{"formula": "clean iridium (111) surface", "case": "ordered monolayer of the carboxylic acid C7H5F9O2 (R-COOH → RCOO* + ½ H2, R = 1H,1H,2H,2H-perfluorohexyl)", "xc": "r²SCAN+rVV10 on rev-vdW-DF2 geometries", "remark": "this kind of calculation missed its lab check", "grafting density σ with minimum energy per molecule (σ = 2.24, 2.62 or 3.14) [molecules/nm²]": 3.14}
{"formula": "gas-phase addition reaction Rh[MeC(NMe)2](CO) + HBr → RhH[MeC(NMe)2]Br(CO)", "case": "Me-amd: N,N'-dimethylacetamidinate", "xc": "PBE0-D3(BJ)//ωB97X-D3(BJ)", "remark": "the same calculation in ωB97M-V missed its lab check on transition metals' reaction enthalpies", "molar reaction enthalpy ΔrH at T = 298 K [kJ/mol]": -163.1}
{"formula": "amorphous In-Ga-Zn oxide (In:Ga:Zn = 2:3:1)", "case": "Zn atom (bonded to 4 O; to 5 O without the defect; 2.67 Å from the defect) at an O vacancy (charge +2; the missing O was bonded to 2 In, 1 Ga and 1 Zn; nearest metals In at 2.3 Å, In at 2.6 Å, Zn at 2.7 Å, Ga at 2.7 Å and In at 3.4 Å)", "xc": "HSE06 on r²SCAN geometries", "remark": "such values missed their lab check; a learned potential made the glass", "QCC C_Q for Zn-67 [MHz]": -27.3}
{"formula": "O interstitial in 10:1:1 (In:Ga:Zn) amorphous In-Ga-Zn oxide", "case": "site hosting a peroxo group at defect charge 0, each O bound to two In (2.17, 2.21 Å for one and 2.16, 2.24 Å for the other), Fermi level at the bottom of the conduction band, with respect to 1/2 O₂", "xc": "r2SCAN", "remark": "a learned potential made the glass; not checked against measurements, and a related check on crystals missed; a single hole may be bound too weakly; one site in one model", "charged-state formation energy (q = -1) [eV]": 0.59}